Calculated properties

Calculations on the reaction Ge-Ge + HCl → Ge-Cl + H-Ge of one molecule with one Ge-Ge bond in a-GeSe (at one 2.5 Å bond picked as typical, with the attacked Ge bonded to 3 Se and 1 Ge, and the leaving Ge to 4 Ge at angles of 82°, 107° and 112° to the bond, at the transition state) with r2SCAN+rVV10 (remark: a learned potential made the glass; other bonds change too) yield an imaginary wavenumber with the rest of the glass held still of 840 cm-1, a distance from the attacked Ge to the leaving Ge of 2.83 Å, a distance from the attacked Ge to the molecule's Cl of 2.97 Å, a distance from the molecule's Cl to the transferred H of 1.84 Å and a distance from the leaving Ge to the transferred H of 1.96 Å.

With r2SCAN+rVV10, we obtain for the reaction Ge-Se + HBr → Ge-Br + H-Se of one molecule with one Ge-Se bond in amorphous GeSe2 (at one 2.44 Å bond picked for a low product, with the attacked Ge bonded to 2 Se, and the leaving Se to 2 Ge at an angle of 94° to the bond, at the transition state) (remark: a learned potential made the glass; leaves out any barrier to the bond's final parting) an imaginary wavenumber with the rest of the glass held still of 106 cm-1, a distance from the attacked Ge to the leaving Se of 2.56 Å, a distance from the attacked Ge to the molecule's Br of 2.95 Å, a distance from the molecule's Br to the transferred H of 1.65 Å and a distance from the leaving Se to the transferred H of 1.76 Å.

With r2SCAN+rVV10, we obtain for the reaction Si-O + H2S → Si-SH + H-O of one molecule with one Si-O bond in borophosphosilicate glass (Si28B6P4O75, B:P:Si = 3:2:14) (at one 1.66 Å bond picked for a low transition state, with the attacked Si bonded to 4 O, and the leaving O to 1 P and 1 Si at an angle of 123° to the bond, at the transition state) (remark: the glass is a bond-switching model; other bonds change too) an imaginary wavenumber with the rest of the glass held still of 149 cm-1, a distance from the attacked Si to the leaving O of 2.87 Å, a distance from the attacked Si to the molecule's S of 2.27 Å, a distance from the molecule's S to the transferred H of 1.36 Å and a distance from the leaving O to the transferred H of 2.05 Å.